Computed values

formula & case & theory & remark & log10 of the forward rate constant in s⁻¹ at 200 °C & log10 of the forward rate constant in s⁻¹ at 300 °C & log10 of the forward rate constant in s⁻¹ at 400 °C \\
\hline
reaction Ru(C2H5)Cp(CO)2* → Ru(cyclo[CCHCHCHCH])(C2H5)(CO)2* + H* on Ru(10-15) precovered with 4.1 C2H5 per nm² & surface cell area 1.69 nm² & harmonic transition-state theory on RPBE//rev-vdW-DF2 & the barrier may be far too high, as the path may not begin at the reactant's lowest pose; may be too fast, as any rise to the separated fragments isn't counted; the reactant is unbound in this method, so this means little & -2.8 & 0.0 & 1.9 \\
reaction Ir(CH2CHCHCH2)(Cp)* → Ir(cyclo[CCHCHCHCH])(CH2CHCHCH2)* + H* on Ir(111) precovered with 5.6 CO per nm² & surface cell area 1.61 nm² & harmonic transition-state theory on RPBE//rev-vdW-DF2 & the barrier may be too low, as DFT didn't follow the whole path; may be too fast, as any rise to the separated fragments isn't counted; the reactant is unbound in this method, so this means little & 8.0 & 8.8 & 9.5 \\